Simulation summary

With DFT-PBE, we obtain for GeO<sub>2</sub> (I4<sub>1</sub>/amd, tetragonal) a ΔE relative to the rutile structure of 54.02 meV atom⁻¹.
Calculations on fluorite TiO<sub>2</sub> (Fm-3m, cubic) with DFT-PBEsol yield a ΔE relative to the rutile structure of 213.6 meV atom⁻¹.
With WC, we obtain for MgH<sub>2</sub> (Imma, orthorhombic) (C2/m starting geometry) (remark: doubtful: it includes the strain energy of another functional's geometry) a ΔE relative to the rutile structure of 129.6 meV atom⁻¹.